Computed values

We ran r2SCAN molecular dynamics on the recoil ejection of OH from the surface of amorphous HfO2 with 6.7 OH per nm² (kick along the outward normal to the group OH as a whole, which has 2 O-Hf bonds to the surface and whose O lies 1.41 Å below the highest atom, 1.19 nm² cell at 0 K, one trajectory after a recoil of 8.147 eV) (remark: a learned potential made the glass) and found that its upward displacement of the OH after 5.73 fs is 0.54 angstrom, its upward displacement of the OH after 12.15 fs is 1.07 angstrom, its upward displacement of the OH after 18.32 fs is 1.51 angstrom, its upward displacement of the OH after 26.68 fs is 2.02 angstrom, its upward displacement of the OH after 37.16 fs is 2.57 angstrom and its upward displacement of the OH after 47.66 fs is 3.04 angstrom.